DFT results

Mo5Si3 (I4/mcm, #140) (W5Si3-type, uniaxial tension along [001], other stress components relaxed) was studied in DFT (r2SCAN), where its bond length d of the most stretched Mo–Mo pair at a tensile strain of 0% equals 2.447 angstrom, its bond length d of the most stretched Mo–Mo pair at a tensile strain of 1% equals 2.472 angstrom, its bond length d of the most stretched Mo–Mo pair at a tensile strain of 2.5% equals 2.508 angstrom, its bond length d of the most stretched Mo–Mo pair at a tensile strain of 5% equals 2.569 angstrom and its bond length d of the most stretched Mo–Mo pair at a tensile strain of 7.5% equals 2.631 angstrom.